Calculated properties

CoNaGe3O8 [Pc, No. 7] was studied in PBE+U, where its maximum local spin moment equals 3.050 Bohr magnetons.